{"compound": "Al2Au", "space_group": "Fm-3m", "system": "free-standing (111) nanofilm (thickness 1.04 nm), slab of 9 atomic planes cleaved to leave Al 0.87 Å above the underlying Au plane on each face, conduction along [1-21] at 300 K", "method": "PBEsol on rescaled r2SCAN geometries", "remark": "not checked against measurements", "ballistic conductance per width G/W at -0.2 eV relative to the Fermi level [G₀/nm]": 10.1, "ballistic conductance per width G/W at -0.1 eV relative to the Fermi level [G₀/nm]": 9.24, "ballistic conductance per width G/W at +0.1 eV relative to the Fermi level [G₀/nm]": 9.19, "ballistic conductance per width G/W at +0.2 eV relative to the Fermi level [G₀/nm]": 7.81}
{"compound": "cubic SrTiO3 (Pm-3m) with Nb/(Nb+Ti) = 6.25% (1.0×10²¹ cm⁻³)", "system": "periodic dopants in the neutral charge state, lattice vectors of the r2SCAN-relaxed undoped host, spin-orbit effects omitted", "method": "TASK on r2SCAN geometries", "remark": "the same calculation in HSE06 missed its lab check; forms that distort the whole host were lower", "electron effective mass from the plasma frequency (undoped host, rigid bands, same n) [m_e]": 0.761, "unscreened free-carrier plasma energy from rigid filling of the undoped host's conduction bands to the same electron concentration [eV]": 1.38}
{"compound": "non-crystalline In–Ga–Zn oxide with [In]:[Ga]:[Zn] = 1:1:2", "system": "O atom (bonded to 1 In and 3 Zn; 3.83 Å from the defect) at interstitial H (charge -1; as a hydroxyl; nearest metals Zn at 2.4 Å, Zn at 2.5 Å, Zn at 2.5 Å, Ga at 2.5 Å and Zn at 2.9 Å)", "method": "r2SCAN meta-GGA", "remark": "such values missed their lab check; a learned potential made the glass; it may ionize in a larger cell; metals trap two of the electrons, and in HSE06 such forms are almost never as stable as charge +1", "¹⁷O quadrupole coupling constant (C_Q) [MHz]": 2.45, "η (EFG)": 0.56}
{"compound": "the reaction Ni(Me-amd)2(g) → Ni(s) + CH3NC(CH3)NCH2(g) + CH3CHNCH3(g) + HCN(g) + H2(g)", "system": "Me-amd: N,N'-dimethylacetamidinate", "method": "optB88-vdW//rev-vdW-DF2", "remark": "this method missed its lab check, putting depositions too far uphill", "electronic contribution to the reaction energy [eV]": 2.32, "reaction free energy at 200 °C with each gas at 1 bar [eV]": -0.20, "reaction free energy at 300 °C with each gas at 1 bar [eV]": -0.64, "reaction free energy at 400 °C with each gas at 1 bar [eV]": -1.08}